Simulation summary

(010)-oriented orthorhombic TaSn₂ surface (No. 70) by r2SCAN meta-GGA -> surface energy per unit area 1.2 J/m^2
(100)-oriented orthorhombic HgGeSe surface (No. 44) by r2SCAN+rVV10 -> surface energy per unit area 0.3 J/m^2
(001)-oriented orthorhombic lanthanum gallium oxide surface by r2SCAN meta-GGA -> surface energy per unit area 1.4 J/m^2
(101̄0)-oriented hexagonal strontium zinc oxysulfide surface (No. 186) by r2SCAN meta-GGA -> surface energy per unit area 0.6 J/m^2
(101)-oriented orthorhombic Ca₂PN₃ surface (No. 64) by r2SCAN meta-GGA -> surface energy per unit area 1.1 J/m^2
Sr3Si2As4 (C2/c), (001) surface by r2SCAN+rVV10 -> surface energy per unit area 0.6 J/m^2
(011)-oriented orthorhombic SrCaMgP₂ surface (No. 36) by r2SCAN meta-GGA -> surface energy per unit area 0.9 J/m^2
(112)-oriented tetragonal Dy₅Zn₃ surface (No. 140) by r2SCAN meta-GGA -> surface energy per unit area 1.1 J/m^2
(101̄0)-oriented rhombohedral Ta₈Sn surface (No. 148) by r2SCAN meta-GGA -> surface energy per unit area 2.4 J/m^2
InOsO4 (P21/c), (11-1) surface by r2SCAN meta-GGA -> surface energy per unit area 1.1 J/m^2
(011)-oriented orthorhombic Mn₅Co₆Ge surface (No. 71) by r2SCAN meta-GGA -> surface energy per unit area 2.3 J/m^2
(010)-oriented triclinic Mg₈Hg₃ReS₁₂ surface (No. 1) by r2SCAN meta-GGA -> surface energy per unit area 0.5 J/m^2
(111)-oriented monoclinic Th₂Ni₅B₄ surface (No. 12), no spin by r2SCAN meta-GGA -> surface energy per unit area 2.0 J/m^2
GaAl3N4 (Pm), (010) surface by r2SCAN meta-GGA -> surface energy per unit area 2.4 J/m^2
(102)-oriented orthorhombic caesium lead bromide surface (No. 62) by r2SCAN+rVV10 -> surface energy per unit area 0.2 J/m^2
(110)-oriented orthorhombic V₂Cr₃Si₃ surface (No. 72) by r2SCAN meta-GGA -> surface energy per unit area 2.1 J/m^2
(210)-oriented orthorhombic Rh₂Si surface (No. 62) by r2SCAN meta-GGA -> surface energy per unit area 1.9 J/m^2
(101̄7)-oriented rhombohedral Ti₅CN₄ surface (No. 166) by r2SCAN meta-GGA -> surface energy per unit area 1.9 J/m^2
naldrettite (Pd₂Sb), (112) face by r2SCAN meta-GGA -> surface energy per unit area 1.0 J/m^2
Nb7Co6 (R-3m), (10-11) surface by r2SCAN meta-GGA -> surface energy per unit area 2.7 J/m^2
ZrFeCo (Imma), (101) surface by r2SCAN meta-GGA -> surface energy per unit area 2.4 J/m^2
(101)-oriented tetragonal CdZnSi₂As₄ surface (No. 82) by r2SCAN+rVV10 -> surface energy per unit area 0.9 J/m^2
(101̄1)-oriented hexagonal Zr₂Fe₃Ge surface (No. 194) by r2SCAN meta-GGA -> surface energy per unit area 2.3 J/m^2
(061)-oriented orthorhombic Sc₂Co₃Ge₅ surface (No. 36), no spin by r2SCAN meta-GGA -> surface energy per unit area 1.4 J/m^2
(202̄1)-oriented hexagonal Ti₃GaC₂ surface (No. 194) by r2SCAN meta-GGA -> surface energy per unit area 2.2 J/m^2
(101)-oriented tetragonal KBa₇W₈O₃₂ surface (No. 82) by r2SCAN meta-GGA -> surface energy per unit area 0.5 J/m^2
(001)-oriented tetragonal hafnium silicon telluride surface (No. 129) by r2SCAN+D4 -> surface energy per unit area 0.2 J/m^2
(110)-oriented cubic NaBaNdWO₆ surface (No. 216) by r2SCAN meta-GGA -> surface energy per unit area 1.1 J/m^2
La4Pd3Cu (Pmm2), (111) surface by r2SCAN meta-GGA -> surface energy per unit area 0.9 J/m^2
(112)-oriented orthorhombic Ir₂Si surface (No. 62) by r2SCAN meta-GGA -> surface energy per unit area 2.2 J/m^2
(121)-oriented olivine-type Mg₂SiSe₄ surface by r2SCAN+rVV10 -> surface energy per unit area 0.6 J/m^2
(112̄0)-oriented rhombohedral Cs₄SrSn₃Se₉ surface (No. 146) by r2SCAN+rVV10 (remark: may be polar) -> surface energy per unit area 0.5 J/m^2